Crystal & Symmetry & Case & Method & Remark & Result \\
\hline
YAG (Y3Al5O12) & Ia-3d & Be on Y's site & r²SCAN & this charge state isn't settled & d$_{min}$(Be–O), q = +2 1.71 Å; displacement of Be from the lattice site in charge state +2 0.79 Å; d$_{min}$(Be–O), q = 0 1.59 Å; displacement of Be from the lattice site in charge state 0 1.31 Å; d$_{min}$(Be–O), q = -1 1.59 Å; displacement of Be from the lattice site in charge state -1 1.26 Å \\
tetragonal TiPbO$_{3}$ & P4mm, no. 99 & beryllium replacing titanium (BeTi) & HSE06 & - & d$_{min}$(Be–O), q = 0 1.53 Å; displacement of Be from the lattice site in charge state 0 1.14 Å; d$_{min}$(Be–O), q = -2 1.53 Å; displacement of Be from the lattice site in charge state -2 0.82 Å \\
MgAl2O4 spinel & Fd-3m & Be on Mg's site & r²SCAN & - & d$_{min}$(Be–O), q = +1 1.63 Å; displacement of Be from the lattice site in charge state +1 0.53 Å \\